First-principles data

Ba3ONBr (P3m1), start: r²SCAN / derived from G₀W₀@r2SCAN / calculated mismatch between the G0W0 gap and 2.3 eV 0.07 eV
Ga2 Se2 Te1 (I4_1md, #109) / derived from G₀W₀@r2SCAN / calculated mismatch between the G0W0 gap and 2.3 eV 0.71 eV
Cl6 Ni1 Rb2 (Fm-3m, #225), start: r²SCAN / derived from G₀W₀@r2SCAN / calculated mismatch between the G0W0 gap and 2.3 eV 0.26 eV
In2TeSe2 (I41md), start: r²SCAN / derived from G₀W₀@r2SCAN / calculated mismatch between the G0W0 gap and 2.3 eV 0.37 eV
Ga2 Mg2 Se5 (P-3m1, #164) / derived from G₀W₀@r2SCAN / calculated mismatch between the G0W0 gap and 2.3 eV 0.32 eV
Lu1 O1 P1 Zn1 (R-3m, #166) / derived from G₀W₀@r2SCAN / calculated mismatch between the G0W0 gap and 2.3 eV 0.42 eV
LuCdCI (P-3m1), start: r²SCAN / derived from G₀W₀@r2SCAN / calculated mismatch between the G0W0 gap and 2.3 eV 0.17 eV
Rb3Au3Sb2 (R-3m) / derived from G₀W₀@r2SCAN / calculated mismatch between the G0W0 gap and 2.3 eV 0.48 eV